First-principles data

amorphous gallium zinc oxide with an atomic Ga:Zn ratio of 5:1, O atom (bonded to 3 Ga; to 2 Ga without the defect; 3.46 Å from the defect) at an O vacancy holding two H (charge 0; as two H on metals; the missing O was bonded to 3 Ga; nearest metals Ga at 1.9 Å, Ga at 2.1 Å, Ga at 2.6 Å, Ga at 3.0 Å and Ga at 3.4 Å)
functional: DFT (r2SCAN)
remark: not checked against measurements; a learned potential made the glass; with the core hole its sign may differ
O 1s BE shift (initial state only) vs. mean O BE of the defect-free film: -0.39 eV
defect-induced initial-state shift in the O 1s binding energy of the same atom: 0.26 eV

amorphous multicomponent oxide with In, Ga and Zn cations in a mole ratio of 4:1:1, O atom (bonded to 4 In; 2.79 Å from the defect) at an O vacancy (charge +2; the missing O was bonded to 2 In and 1 Ga; nearest metals In at 2.5 Å, Ga at 2.6 Å, In at 2.6 Å, In at 3.2 Å and In at 3.5 Å)
functional: DFT (r2SCAN)
remark: not checked against measurements; a learned potential made the glass; without the cell's charged background, about 0.2 eV higher per unit of positive charge; with the core hole its sign may differ
O 1s BE shift (initial state only) vs. mean O BE of the defect-free film: 0.08 eV
defect-induced initial-state shift in the O 1s binding energy of the same atom: -0.08 eV

amorphous multicomponent oxide with In, Ga and Zn cations in a mole ratio of 5:1:6, O atom (bonded to 2 In and 1 Ga; to 3 In and 1 Ga without the defect; 2.59 Å from the defect) at an O vacancy (charge +2; the missing O was bonded to 2 In and 1 Ga; nearest metals Ga at 1.8 Å, In at 2.4 Å, In at 2.6 Å, Zn at 3.2 Å and In at 3.5 Å)
functional: DFT (r2SCAN)
remark: not checked against measurements; a learned potential made the glass; without the cell's charged background, about 0.2 eV higher per unit of positive charge; with the core hole its sign may differ
O 1s BE shift (initial state only) vs. mean O BE of the defect-free film: -0.43 eV
defect-induced initial-state shift in the O 1s binding energy of the same atom: -0.12 eV

amorphous InGaZnO4 with a low mass density of 5.24 g cm⁻³, O atom (bonded to 1 In, 1 Ga and 1 Zn; 2.90 Å from the defect) at an O vacancy with one H 2.8 Å away (charge -1; as H on metal; the missing O was bonded to 2 Ga and 2 Zn; the metals nearest to the vacant site are Ga at 1.5 Å, Ga at 1.6 Å, Zn at 2.5 Å, Zn at 2.8 Å and Ga at 3.6 Å)
functional: DFT (r2SCAN)
remark: not checked against measurements; a learned potential made the glass; metals trap two of the electrons, and in HSE06 such forms are almost never as stable as charge +1; without the cell's charged background, about 0.2 eV higher per unit of positive charge; with the core hole its sign may differ
O 1s BE shift (initial state only) vs. mean O BE of the defect-free film: -0.45 eV
defect-induced initial-state shift in the O 1s binding energy of the same atom: -0.16 eV

amorphous gallium zinc oxide with an atomic Ga:Zn ratio of 1:1, O atom (bonded to 1 Ga and 3 Zn; 3.48 Å from the defect) at interstitial H (charge -1; as H on metal; nearest metals Zn at 1.6 Å, Zn at 2.0 Å, Zn at 3.2 Å, Ga at 3.2 Å and Zn at 3.5 Å)
functional: DFT (r2SCAN)
remark: not checked against measurements; a learned potential made the glass; usually not the lowest form at this charge; without the cell's charged background, about 0.2 eV higher per unit of positive charge; with the core hole its sign may differ
O 1s BE shift (initial state only) vs. mean O BE of the defect-free film: 0.14 eV
defect-induced initial-state shift in the O 1s binding energy of the same atom: -0.03 eV

amorphous multicomponent oxide with In, Ga and Zn cations in a mole ratio of 3:2:1, O atom (bonded to 1 In and 2 Ga; to 2 In and 2 Ga without the defect; 3.88 Å from the defect) at an O vacancy (charge 0; the missing O was bonded to 1 In and 2 Ga; nearest metals In at 1.7 Å, Ga at 1.8 Å, Ga at 2.6 Å, Ga at 3.1 Å and In at 3.8 Å)
functional: DFT (r2SCAN)
remark: not checked against measurements; a learned potential made the glass; with the core hole its sign may differ
O 1s BE shift (initial state only) vs. mean O BE of the defect-free film: 0.31 eV
defect-induced initial-state shift in the O 1s binding energy of the same atom: -0.08 eV

amorphous multicomponent oxide with In, Ga and Zn cations in a mole ratio of 3:1:1, O atom (bonded to 2 In and 1 Ga; 3.00 Å from the defect) at interstitial H (charge -1; as H on metal; nearest metals Zn at 1.6 Å, In at 2.3 Å, In at 2.6 Å, Zn at 3.7 Å and Ga at 3.7 Å)
functional: DFT (r2SCAN)
remark: not checked against measurements; a learned potential made the glass; usually not the lowest form at this charge; includes a lasting rearrangement of the glass; without the cell's charged background, about 0.2 eV higher per unit of positive charge; with the core hole its sign may differ
O 1s BE shift (initial state only) vs. mean O BE of the defect-free film: -0.50 eV
defect-induced initial-state shift in the O 1s binding energy of the same atom: -0.15 eV

amorphous Ga-Zn oxide (Ga:Zn = 2:1), O atom (bonded to 2 Ga and 1 Zn; 3.19 Å from the defect) at an O vacancy (charge 0; the missing O was bonded to 2 Ga and 1 Zn; nearest metals Ga at 1.6 Å, Zn at 1.8 Å, Ga at 2.3 Å, Ga at 2.5 Å and Zn at 3.4 Å)
functional: DFT (r2SCAN)
remark: not checked against measurements; a learned potential made the glass; with the core hole its sign may differ
O 1s BE shift (initial state only) vs. mean O BE of the defect-free film: -0.03 eV
defect-induced initial-state shift in the O 1s binding energy of the same atom: 0.21 eV

amorphous In-Ga-Zn oxide (In:Ga:Zn = 2:1:2), O atom (bonded to 3 In and 1 Ga; 3.89 Å from the defect) at interstitial H (charge -1; as a hydroxyl; nearest metals Zn at 2.6 Å, In at 2.6 Å, In at 2.9 Å, In at 2.9 Å and In at 3.0 Å)
functional: DFT (r2SCAN)
remark: not checked against measurements; a learned potential made the glass; it may ionize in a larger cell; metals trap two of the electrons, and in HSE06 such forms are almost never as stable as charge +1; without the cell's charged background, about 0.2 eV higher per unit of positive charge; with the core hole its sign may differ
O 1s BE shift (initial state only) vs. mean O BE of the defect-free film: 0.26 eV
defect-induced initial-state shift in the O 1s binding energy of the same atom: -0.17 eV

amorphous multicomponent oxide with In, Ga and Zn cations in a mole ratio of 10:1:1, O atom (bonded to 3 In; to 4 In without the defect; 3.11 Å from the defect) at an O vacancy (charge 0; the missing O was bonded to 3 In and 1 Ga; nearest metals Ga at 1.7 Å, In at 1.9 Å, In at 2.4 Å, In at 2.9 Å and In at 3.5 Å)
functional: DFT (r2SCAN)
remark: not checked against measurements; a learned potential made the glass; with the core hole its sign may differ
O 1s BE shift (initial state only) vs. mean O BE of the defect-free film: 0.07 eV
defect-induced initial-state shift in the O 1s binding energy of the same atom: 0.00 eV

amorphous multicomponent oxide with In, Ga and Zn cations in a mole ratio of 3:1:2, O atom (bonded to 1 In, 1 Ga and 2 Zn; 3.76 Å from the defect) at interstitial H (charge +1; as a hydroxyl; nearest metals Zn at 2.4 Å, In at 2.5 Å, Zn at 2.7 Å, In at 2.8 Å and Ga at 2.8 Å)
functional: DFT (r2SCAN)
remark: not checked against measurements; a learned potential made the glass; without the cell's charged background, about 0.2 eV higher per unit of positive charge; with the core hole its sign may differ
O 1s BE shift (initial state only) vs. mean O BE of the defect-free film: 0.98 eV
defect-induced initial-state shift in the O 1s binding energy of the same atom: 0.23 eV

amorphous multicomponent oxide with In, Ga and Zn cations in a mole ratio of 1:1:4, O atom (bonded to 1 In, 1 Ga and 1 Zn; 3.35 Å from the defect) at an O vacancy (charge 0; the missing O was bonded to 1 In, 1 Ga and 2 Zn; nearest metals Ga at 1.6 Å, Zn at 1.7 Å, In at 2.1 Å, Zn at 2.6 Å and Ga at 3.3 Å)
functional: DFT (r2SCAN)
remark: not checked against measurements; a learned potential made the glass; with the core hole its sign may differ
O 1s BE shift (initial state only) vs. mean O BE of the defect-free film: -0.27 eV
defect-induced initial-state shift in the O 1s binding energy of the same atom: -0.01 eV